DFT results

We ran PBEsol on ordered Sc0.25In0.75N in No. 221 (remark: doubtful: it includes the strain energy of another functional's geometry) and found that its ΔE_mix vs. Fm-3m InN and Fm-3m ScN is 57.62 meV per atom.
When a nanosheet of PbO (lead(II) oxide) in No. 129 (1L nanosheet) is calculated with rVV10, the formation energy is -1.13 eV per atom.
When InGaBAl3P6 in No. 8 is calculated with PBEsol, the mean atomic volume is 19.5 A^3/atom.
We ran PBEsol on a (001)-oriented surface of FeNi2 in No. 10 (6.0 Å thick) and found that its electron work function is 5.11 eV.
We ran PBEsol on ordered In0.125Ga0.5Al0.375Sb0.5As0.5 in No. 6 and found that its avg. distance from As to its 4 NNs is 2.517 Å and its avg. distance from Sb to its 4 NNs is 2.642 Å.
When the Ga_Sn defect in ZrNi4Sn in No. 216 (1 of 4 replaced) is calculated with PET-OMat-S (machine-learned potential), the substitution energy E_sub is -0.28 eV.
When a (10-10)-oriented surface of CrTaC2 in No. 166 (4.4 Å thick) is calculated with PW91 (remark: doubtful: it includes the strain energy of another functional's geometry), the γ_surf is 3.04 J/m².
When the neutral H_i defect in BaPbTi2O6 in No. 25 (periodic cell with 30 atoms) is calculated with PBEsol+U, the calculated largest energy gap near the Fermi level is 2.324 eV and the calculated gap between the highest occupied and lowest unoccupied levels is 0.000 eV.